Calculated properties

Task: estimate the r2SCAN result for Ni7Al12 in P-1.
Answer: worst-axis ρ0λ 24.4 ×10⁻¹⁶ Ω m²

Q: What does r2SCAN give for Sr3Pt3Ga8 in Immm?
A: The worst-axis ρ0λ is 34.1 ×10⁻¹⁶ Ω m².

Q: What does r2SCAN give for Ba2AgAu3In4 in P-4m2?
A: The worst-axis ρ0λ is 30.0 ×10⁻¹⁶ Ω m².

Q: What does r2SCAN give for Rh2HfGa in I4/mmm?
A: The worst-axis ρ0λ is 89.5 ×10⁻¹⁶ Ω m².

Q: What does r2SCAN give for Pd₃SbP in P2₁/c?
A: The worst-axis ρ0λ is 35.9 ×10⁻¹⁶ Ω m².

Q: What does r2SCAN give for Rh₂Fe in Cmmm?
A: The worst-axis ρ0λ is 20.5 ×10⁻¹⁶ Ω m².

Task: estimate the r2SCAN result for PtRhNiHf in Pmmm.
Answer: worst-axis ρ0λ 19.6 ×10⁻¹⁶ Ω m² and current spin polarization -17 %

Q: What does r2SCAN give for Ba6AgSi2 in Immm?
A: The worst-axis ρ0λ is 140 ×10⁻¹⁶ Ω m² and the current spin polarization is -6 %.

Q: What does r2SCAN give for AlAg₂Y₆ in Immm?
A: The worst-axis ρ0λ is 40.5 ×10⁻¹⁶ Ω m² and the current spin polarization is -5 %.

Task: estimate the r2SCAN result for SnAl₂Sc₅ in I4/mcm.
Answer: worst-axis ρ0λ 44.5 ×10⁻¹⁶ Ω m²

Task: estimate the r2SCAN result for Au₁₁Sc₃ in Immm.
Answer: worst-axis ρ0λ 18.3 ×10⁻¹⁶ Ω m²

Q: What does r2SCAN give for CoY₂ in C2/m?
A: The worst-axis ρ0λ is 59.7 ×10⁻¹⁶ Ω m².

Task: estimate the r2SCAN result for SnRu₅Ta₄ in P4/mmm.
Answer: worst-axis ρ0λ 54.8 ×10⁻¹⁶ Ω m² and current spin polarization 31 %

Task: estimate the r2SCAN result for InTi4S8 in R-3m.
Answer: worst-axis ρ0λ 142 ×10⁻¹⁶ Ω m²

Q: What does r2SCAN give for silver monoxide (AgO) in P4₂/mmc?
A: The worst-axis ρ0λ is 22.0 ×10⁻¹⁶ Ω m².

Q: What does r2SCAN give for AuNi₃Y₂Ge₄ in P-4m2?
A: The worst-axis ρ0λ is 19.0 ×10⁻¹⁶ Ω m².

Task: estimate the r2SCAN result for ZnW₄V₅ in P4/mmm.
Answer: worst-axis ρ0λ 38.3 ×10⁻¹⁶ Ω m²

Task: estimate the r2SCAN result for CuPtPd₆ in P4/mmm.
Answer: worst-axis ρ0λ 10.9 ×10⁻¹⁶ Ω m² and current spin polarization 11 %

Task: estimate the r2SCAN result for K3LiHg2F9 in P-3m1.
Answer: worst-axis ρ0λ 276 ×10⁻¹⁶ Ω m² and current spin polarization -100 %

Task: estimate the r2SCAN result for AuIrHf in I4mm.
Answer: worst-axis ρ0λ 35.0 ×10⁻¹⁶ Ω m²

Q: What does r2SCAN give for Au₆CuPt₂ in C2/m?
A: The worst-axis ρ0λ is 12.3 ×10⁻¹⁶ Ω m².

Task: estimate the r2SCAN result for Ag₄Ba₃ in C2/m.
Answer: worst-axis ρ0λ 37.8 ×10⁻¹⁶ Ω m²

Task: estimate the r2SCAN result for Ni₃MnLa₂As₄ in P-4m2.
Answer: worst-axis ρ0λ 48.6 ×10⁻¹⁶ Ω m²

Q: What does r2SCAN+rVV10 give for VNbCTe₂ in P3m1?
A: The worst-axis ρ0λ is 219 ×10⁻¹⁶ Ω m².